Simulation summary

According to our DFT code (PBEsol), Si: the Si(001) surface with 2 As, 1 P and 1 H added, structure e6d1b4 has an energy relative to the initial configuration of 0.53 eV.
According to the learned potential PET-MAD, at its own relaxed structure and not DFT's, CsLi$_3$Zn$_2$O$_4$ (Imm2, no. 44) has a volume after relaxation with a machine learning potential of 12.78 Å^3/atom, a MLFF-predicted E$_{form}$ after MLFF relaxation of -1.709 eV per atom and an energy relative to competing phases from a machine-learning potential at its own optimized geometries of 79 meV atom⁻¹.
At the PBE level, BaCaSi$_2$ (Pmmn, no. 59) shows a formation energy per atom of -0.48 eV per atom.
According to PET-MAD, by classical dynamics, Cu$_7$Sn$_2$S$_8$ (Amm2, no. 38) (element: Cu, temperature: 600, vacancies: 0) has a log₁₀ D$_{tr}$ of Cu in the defect-free crystal at 600 K (uMLIP-MD, value or upper bound) of -5.78 cm²/s and an activation energy of copper self-diffusion in the pristine crystal from universal-potential molecular dynamics of 0.22 eV.
According to r2SCAN, AcCuAlSi2 (I4mm) has a formation energy per atom of -0.40 eV per atom.
According to HSE06, CsSiHSe (P2$_1$/m, no. 11) has a computed lowest direct bandgap of 1.45 eV.
According to r2SCAN, the (01-15) surface of Mg3Ti2O5 (R-3m) (remark: may be polar) has a surface energy σ of 1.59 J/m^2.
According to VASP (PBEsol, Makov-Payne), threefold-coordinated F next to Y in 2 nm HfO$_2$ on 1.4 nm SiO$_2$ with a +0.2 V dipole has an E$_{bind}$ of 0.518 eV, a log₁₀ ΔV$_{GS}$(th) (mV) of -0.711, a base-10 logarithm of the gate leakage current density in A·cm⁻² of -3.63 and a common logarithm of the RTN level in µV of 1.88.
At the r²SCAN+rVV10 level, a (110) slab of Ca$_3$PtN (Pm$\bar{3}$m, no. 221) shows a vacuum work function of 2.68 eV.
According to r2SCAN, K4UO5 (P-1) has a cell volume per atom of 17.9 Å^3/atom.
According to r2SCAN, Ti$_2$Cd$_4$N (P$\bar{3}$m1, no. 164) has a cell volume per atom of 17.0 Å^3/atom.
According to G0W0 from r²SCAN, MgBe$_2$O$_3$ (Cmc2$_1$, no. 36) has a lowest direct E$_g$^QP (G0W0 from r2SCAN) of 8.77 eV and an E$_g$,dir − E$_g$ (G0W0 on r2SCAN) of 0.00 eV.
In experiments on LaSI (Pbca), the density is 5.18 g/cm³ (orthorhombic, X-ray density). According to r²SCAN+rVV10, LaSI (Pbca, no. 61) has a ρ of 5.19 g/cm³, a decomposition energy ΔE$_d$ (compound minus competing phases) of -17 meV atom⁻¹ and an atomisation energy per atom of 5.14 eV per atom.
According to PBEsol energies in the five-frequency model, Pb solute in Ag under −1.2 GPa at T = 295 °C (remark: positive pressure is hydrostatic tension) has an activation energy E$_a$ of the impurity diffusion coefficient of 1.63 eV.
At the the learned potential PET-MAD, at its own relaxed structure and not DFT's level, RbNa$_2$BaH$_5$ (Imm2, no. 44) shows a volume after relaxation with a machine learning potential of 19.11 Å^3/atom, a MLFF-predicted E$_{form}$ after MLFF relaxation of -0.334 eV per atom and an energy relative to competing phases from a machine-learning potential at its own optimized geometries of 70 meV atom⁻¹.
At the r2SCAN level, Nd2CuO4-type La$_2$PdO$_4$ shows a formation energy per atom of -2.82 eV per atom.
According to r²SCAN+rVV10, a (001) slab of La$_2$ThBi$_3$ (I4/mmm, no. 139) has a surface energy σ of 0.67 J/m^2.
According to r2SCAN, MgZn$_2$N$_2$ (Pmna, no. 53) has a formation energy per atom of -0.28 eV per atom.
According to golden rule on k·p from HSE with spin-orbit coupling, exact exchange interpolated by composition, strained Ga$_2$In$_2$AsSb$_3$ with ε = −2% has a band-to-band radiative recombination coefficient B of 0.767 10⁻¹⁰ cm³/s.
According to r2SCAN, the (101) surface of RbPd2S2 (I4/mmm) has a vacuum work function of 4.75 eV.
At the r²SCAN+rVV10 level, Rb2RaO2 (P-3m1) shows a net magnetization of 0.00 μ_B/atom.
At the r2SCAN level, CaMg2N2 (P-3m1) shows a formation energy per atom of -0.98 eV per atom.
According to PBE, Ba2CaAl2Ge2 (Immm) has a formation energy per atom of -0.47 eV per atom.
According to r²SCAN+rVV10, a (111) slab of LaPt$_3$ (Pm$\bar{3}$m, no. 221) has a vacuum work function of 3.80 eV.
At the r²SCAN+rVV10 level, Au$_3$InBi (P$\bar{3}$m1, no. 164) shows a cell volume per atom of 22.6 Å^3/atom.
According to r²SCAN+rVV10, the (0001) surface of CsTi3Bi2Sb3 (P63/mmc) has a surface energy σ of 0.28 J/m^2.
At the r²SCAN+rVV10 level, a (120) slab of TlZn$_2$Ga$_3$S$_8$ (P$\bar{4}$, no. 81) shows an ionisation potential from a semi-local functional of 6.74 eV and an E$_{vac}$ − E$_{CBM}$ (semilocal DFT) of 4.76 eV.
At the PBEsol level, HfTi$_2$B$_2$C$_2$ (R3m, no. 160) shows a net magnetization of 0.00 μ_B/atom.
According to our DFT code (LDA), HfN metal gate on 1.8 nm HfO$_2$ over a 0.7 nm SiO$_2$ interlayer (1 N incorporated in the O plane, 2 C in the second plane) has a gate voltage at threshold of -0.146 V, a log₁₀ J$_g$ of -2.00 A/cm², a channel sheet carrier density of 13.6 10¹²/cm², an effective work function of 4.06 eV and an ideal work of separation of 6.01 J/m^2.
At the DFT code (r²SCAN) level, Ge, doped with 10^20.63 cm⁻³ Ga, grown at 700 °C (remark: in holes, at the solubility limit) shows a doping limit in cm⁻³ (log10) of 20.82.
When SrCl2 (Fm-3m) is measured, the band gap is 7.5 eV. At the r2SCAN level, fluorite-type SrCl$_2$ (Fm$\bar{3}$m, no. 225) shows a computed energy gap of 5.94 eV.
At the VASP (PBE) with frozen cores level, W-4Os (ε$_{glide}$ = −1%, ε$_{normal}$ = +1%) shows a shear modulus G of 156 GPa, a shear elastic constant C′ of 163 GPa and a Peierls stress of 0.315 GPa.